Calculations on Hg2ZnTe3 (Cc, No. 9) with r²SCAN+rVV10 yield a C44 of 14.4 GPa, a C55 of 14.2 GPa, a C66 of 19.1 GPa, a C15 of 6.6 GPa, a C25 of -6.5 GPa and a C35 of 0.2 GPa.
Calculations on Nb8N (P4_2/mnm, No. 136) with r2SCAN meta-GGA yield a bulk modulus B0 of 195 GPa.
With r²SCAN+rVV10, we obtain for RaGaSnH (P3m1, No. 156) a shortest Ga–H bond length of 1.71 Å, a shortest Ga–Sn bond length of 2.73 Å and a shortest Ra–H bond length of 2.73 Å.
Calculations on SrTe2O6 (P312, No. 149) with r²SCAN shifted to the HSE06 gap yield a static refractive index n(0) of 2.06, an optical permittivity ε_opt of 4.24, a refractive index at a wavelength of 589 nm of 2.14, a long-wavelength Δn of 0.166, a birefringence at 589 nm of 0.172 and an Abbe's number of 16.